Formula, Space group, Functional, Remark, Result
VO2(B), C2/m, r²SCAN+U, -, dNN(V–O) 1.63 Å
Sr6Mg7H26, "C2/m, #12", r²SCAN, has imaginary modes, softest phonon mode frequency (negative if unstable) -188 1/cm; phonon cutoff frequency 1513 1/cm
Cu3GaAl2Se6, C2, r²SCAN, -, average static dielectric constant 9.7; average polar optical phonon energy ħω_po 36 meV; mean energy of the phonon modes ⟨Eph⟩ 22 meV
Sr3MgGe2, "Ibam, #72", r²SCAN, -, phonon cutoff frequency 237 1/cm; zone-center wavenumber νLO of the highest longitudinal mode 236 1/cm; phonon band center 123 1/cm; Debye temperature from the mean lattice vibrational frequency 236 K; widest phononic band gap 0 1/cm; E_ZPE 22.9 meV/atom